[optB88-vdW//rev-vdW-DF2] Langmuir–Hinshelwood step SiH4* + F* → SiH3* + HF* on F-precovered (15.7 F per nm²), Si-terminated TaSi2(10-12), lateral cell area: 1.53 nm² (remark: the same calculation in rev-vdW-DF2 missed its lab check on clean surfaces' barriers; the surface itself rearranges; the layer rearranges into a lower form than its reference; the layer has a lower arrangement that the search missed; the search may have missed a lower arrangement of the layer; may include a further rebuilding of the surface; a lower path, on which other bonds change too, may exist): reverse barrier referenced to the products adsorbed separately = 1.43 eV
[G0W0@ωB97X-D3(BJ)//ωB97X-D3(BJ)] gaseous MgI2, name: magnesium diiodide: ionization energy of occupied level 1, counted from the highest, degenerate levels grouped = 10.1 eV
[rev-vdW-DF2] bare tetragonal SrTiO3(001), SrO-ended, ordered monolayer of the sulfonic acid C6H6O3S (R-SO3H → RSO3* + H*, R = phenyl, H* on a surface anion), coverage 4.95 molecules nm⁻², 3 per surface cell (remark: includes a rearrangement of the surface): average number of bonds formed with the substrate = 3.33 per molecule, average O–Sr bond length (molecule–surface) = 2.59 Å
[DD-RSH-CAM] triclinic Ge4Se3S (space group P-1), selenium-site nitrogen, ordered compound, not a random alloy, Wyckoff site 2i, 3 × Ge at d_avg = 2.56 Å: d_min(N–Ge), q = 0 = 1.87 Å, N displacement from the ideal lattice site, charge state 0 = 0.53 Å, d_min(N–Ge), q = -1 = 1.91 Å, N displacement from the ideal lattice site, charge state -1 = 0.49 Å
[DFT (r2SCAN)] cubic BN, boron-site vanadium, in the q = +2 charge state: mean Bader charge per atom for 4 N atoms lying 1.7 Å from the defect center = -1.81 e, mean Bader charge per atom for 11 B atoms lying 2.6 Å from the defect center = 2.20 e
[r2SCAN+rVV10] ZrCp(NMe2)3 adsorbed on bare In0.5Ga0.5As(110), adsorbed without dissociation, 0.51/nm² (remark: the alloy is an ordered stand-in): surface deformation energy = 0.43 eV, ΔE_def of the adsorbate = 1.16 eV, interaction energy between the deformed adsorbate and the deformed surface = -3.17 eV, non-local van der Waals contribution to the adsorption energy = -0.76 eV
[hybrid DFT (HSE06)] bixbyite Y2O3, hydrogen–fluorine defect pair (H_i–F_O), charge -1, spin 1/2, about C1 symmetry, nucleus: O with 4 Y at 2.22 to 2.28 Å, 4.02 Å from the atom with the most spin: a_iso(¹⁷O) = -15.3 MHz, A_dip(¹⁷O) (A∥ = A_iso + 2A_dip) = -3.49 MHz, electric quadrupole interaction constant eQV_zz/h of O-17 = -0.83 MHz, η = 0.86, net unpaired spin inside the atomic Voronoi polyhedron = 0.065 electrons, spin-up minus spin-down s occupation in the atom's PAW sphere = 0.002 electrons
[RPBE//rev-vdW-DF2] the reaction CH3OH* → CH3* + OH* on Mo(321) precovered with 1.2 PhEt per nm², 1.67 nm² cell, PhEt: ethylbenzene (remark: not checked against measurements): reaction energy relative to isolated adsorbed species, without coadsorbate interactions = -2.45 eV
[HSE06-D3(BJ)//r2SCAN+rVV10] F-covered amorphous Al2O3 (7.2 F atoms/nm²), ligand transfer F* + SiCl(CH3)3 → Cl* + SiF(CH3)3, which hands Cl to a top Al atom (originally bonded to 2 O and 2 F), A = 1.11 nm² per surface cell (remark: not checked against measurements; one patch of a glass that a learned potential made; the surface is metastable, as it has a lower form): E_ads of the reactant prior to reaction (more negative = stronger binding) = -0.93 eV, reaction energy from the separated reactants to the separated products = -0.18 eV, final-state energy before desorption, relative to the separated reactants = -0.65 eV, desorption energy (E_des) of the gas-phase product = 0.48 eV
[r2SCAN+rVV10] SiO2(101) (α-cristobalite, 4.9 single silanols/nm²), reaction Zn-O-H* + Zr(NMe2)4 → Zn-O-Zr(NMe2)3* + HNMe2 (next cycle's ligand exchange; following O-H* + ZnMe2 → O-ZnMe* + CH4 and then O-ZnMe* + H2O → O-Zn(OH)* + CH4; the grafted Zn is bonded to one O and one OH of the surface), lateral cell size 1.63 nm²: zero-point correction to the barrier height measured from the adsorbed reactants = -0.10 eV, ZPE correction to the TS energy (relative to separated reactants) = -0.07 eV, ΔE_ZPE for reactant adsorption before reaction = 0.02 eV, ZPE(separated products) − ZPE(separated reactants) = 0.03 eV
[HSE06 on r2SCAN geometries] non-crystalline In–Ga–Zn oxide with [In]:[Ga]:[Zn] = 10:1:1, O atom (of a hydroxyl; neighbours In at 2.13 Å (which has 5 O), In at 2.16 Å (6 O); H at 0.986 Å; 0.99 Å from the defect) at interstitial H (charge -1; as a hydroxyl; nearest metals In at 2.4 Å, In at 2.5 Å, In at 2.7 Å, In at 2.9 Å and Ga at 3.2 Å) (remark: such values missed their lab check; a learned potential made the glass; it may ionize in a larger cell; metals trap two of the electrons, and in HSE06 such forms are almost never as stable as charge +1; includes a lasting rearrangement of the glass): oxygen-17 quadrupolar coupling C_Q = -4.14 MHz, quadrupole asymmetry parameter η = 0.71
[hybrid DFT (HSE06)] yttrium aluminum garnet (Y3Al5O12), aluminum-site rhenium, site 16a, first coordination shell 6 × O, average site–O distance 1.92 Å: emission bandwidth at 300 K for electron capture by a center of charge +2 = 0.74 eV